Calculated properties

formula	space group	theory	formation energy per atom [eV per atom]
C22H24CuN4O4	P-1, No. 2	r2SCAN+rVV10	-0.22
C2H4ClF6OSb	P21/c	r2SCAN+rVV10	-1.40
Y5AgIn4	P4/mmm	DFT (r2SCAN)	-0.56
Ag2PtF8	C2/m, No. 12	DFT (r2SCAN)	-1.40
Cs3ScBi2	Ibam, No. 72	r2SCAN+rVV10	-0.68
Fr4ZnP2	R-3m, No. 166	r2SCAN+rVV10	-0.47
YCo3B2	P6/mmm, No. 191	DFT (r2SCAN)	-0.40
Hf4TiZn3	P4/mmm, No. 123	DFT (r2SCAN)	-0.17
Sr3Co2Ni4P6	Immm, No. 71	DFT (r2SCAN)	-0.85
CsLiHgSe2	I-4m2, No. 119	r2SCAN+rVV10	-1.06
Hf3TaN	Pm-3m, No. 221	DFT (r2SCAN)	-0.76
C18H11F	P21, No. 4	r2SCAN+rVV10	0.06
MnCoB2	P21/m, No. 11	DFT (r2SCAN)	-0.31
Ca2Sb2O6(O2)	P-1, No. 2	DFT (r2SCAN)	-2.05
Sc3Mg	P63/mmc	DFT (r2SCAN)	0.01
Ag2In8Sn3	C2/m	DFT (r2SCAN)	0.06
Y3Se2S	Immm, No. 71	DFT (r2SCAN)	-2.09
K2LiMnBr5	Cmc21	r2SCAN+U+rVV10	-1.66
Fe3Ni	Cmmm, No. 65	DFT (r2SCAN)	-0.03
Fr2PtI6	Fm-3m, No. 225	r2SCAN+rVV10	-0.95
RbRhF4	C2/c, No. 15	DFT (r2SCAN)	-2.27
skutterudite CaFe4P12	-	DFT (r2SCAN)	-0.47
LaAg3Al2	Cmmm	DFT (r2SCAN)	-0.36
MnFePt3	C2/c, No. 15	DFT (r2SCAN)	-0.44
ZrIrAl	Pnma, No. 62	DFT (r2SCAN)	-1.02
NiNpMoO6	P-31c	r2SCAN+U	-2.30
Fe5Pt6Ga	Immm, No. 71	DFT (r2SCAN)	-0.40
Zn2Sb	C2/m, No. 12	DFT (r2SCAN)	0.11
Mo4ZnGeC2	P-6m2, No. 187	DFT (r2SCAN)	-0.04
HfF4·3H2O	P21/c	r2SCAN+rVV10	-2.17
La4B2CI5	C2/m, No. 12	r2SCAN+rVV10	-1.34
K3Dy2TmO6	C2/m, No. 12	DFT (r2SCAN)	-3.06